Computed values

Task: estimate the r2SCAN meta-GGA result for Tl-site Pb (Pb<sub>Tl</sub>) in Br1 Cl3 Pd1 Tl2 (Amm2) (site fraction 1/8).
Answer: a-axis length 4.162 Å, b-axis lattice constant 10.39 Å, lattice constant c 10.00 Å, average distance from the dopant site to its 8 nearest neighbors 3.096 Å and relative change in volume per atom -2.915 %